Crystal & System & Method & Average length of the Cu–Cu bonds joining the added atoms to the substrate [angstrom] \\
\hline
fcc Cu(110) with one adsorbed Cu atom per cell & A = 108 Å² per surface cell & r²SCAN & 2.43 \\